First-principles data

Q: What does r2SCAN+D3(BJ) give for a Br(O) center (site 1 of 3) in SO3 in P2_1/c, No. 14 (1/24 substitution)?
A: The net spin magnetic moment per cell is 1 μB and the max. atomic spin moment ms is 0.176 μB.